First-principles data

formula; space group; system; functional; density of states N(E) averaged over approximately E_F ± 0.2 eV [states/eV per atom]; energy relative to the unstrained structure [meV per atom]; average in-plane stress (tensile positive) [GPa]
Hf2TiSe6; R-3; +3% biaxial strain in the (0001) plane; rVV10; 0.241; 16.55; 3.450